Simulation summary

HSE06 predicts that Cd4Sb2S (space group I4/mmm) has a density of states within about 0.2 eV of the Fermi level of 0.265 states/eV per atom.
PBEsol+SOC predicts that tetragonal intermetallic Cr5Au3 (space group P4/mmm) has a largest orbital moment on one atom, in size of 0.016 μB.
HSE06+D3 predicts that triclinic C16H11BrO (space group P1) has a calculated smallest direct gap of 3.168 eV and a hole mass (harmonic mean over directions) of 3.054 m_e.
GW (G0W0@r²SCAN) predicts that Al2Se3 (space group Pna21) (+1.6% uniaxial strain along [100], other dimensions held) has a calculated band gap of 2.00 eV. When unstrained Al2Se3 (α) is measured, the band gap is 3.1 eV.
HSE03 predicts that cubic intermetallic VCo (space group Pm-3m) (+3% axial strain along [111] at fixed cross-section) has a density of states within about 0.2 eV of the Fermi level of 0.283 states/eV per atom, a spin polarisation near the Fermi level of 58.80 % and a largest spin moment on one atom of 1.828 μB.
PET-MAD-S 1.6+D3(BJ) (machine-learned potential) gives monoclinic Sb4SSeTe4 (space group Cm) a volume of 30.2 Å³/atom.
PET-OMat-S (machine-learned potential) predicts that triclinic In2Ga2B4AsP7 (space group P1) (ordering with P1 symmetry, 17% of pairs unlike) (remark: doubtful: a label or description may not fit the structure that was computed) has a formation energy of -0.11 eV/atom.
MACE-MPA-0 (machine-learned potential) predicts that CrMo3C2N2 (space group P-6m2) has a formation energy of -0.18 eV/atom.
r2SCAN gives hexagonal Ti4SnSiC2 (space group P-6m2) (under uniaxial strain of -1% in the [11-20] direction) a volume of 13.8 Å³/atom.
r2SCAN predicts that orthorhombic Al5N3O3 (space group Pmm2) (remark: doubtful) has a hole mass (harmonic mean over directions) of 2.470 m_e.
PET-OMat-S (machine-learned potential) gives monoclinic Pt2S2SeTe (space group P21/m) (remark: doubtful: it relaxed to a cell whose proportions differ from the given one's by over 8%) a formation energy of -0.36 eV/atom.
rVV10 gives tetragonal CClN (space group I4mm) (external pressure of 4.5 GPa) (remark: doubtful: two programs disagree under rVV10) a mean electron effective mass of 1.08 m_e.